bare Si(100) in the p(2×2) buckled-dimer reconstruction, surface Si atom (bonded to 3 Si, and to N of the adsorbate; 0.4 Å below the adsorbate-free surface's top heavy atom) beside intact adsorbed HNMe2, coverage 0.85 per nm² by HSE06 ΔSCF on r2SCAN+rVV10 geometries => BE(Si 2p3/2) relative to E_vac of the surface prior to adsorption (single-line experimental calibration) 105.04 eV, ΔBE(Si 2p3/2) vs. the substrate peak 0.74 eV